Calculated properties

La3CuSiSe7 [P63], electrons by HSE06 + SOC => S (900 K, doping 1e+21 cm⁻³) -50 uV/K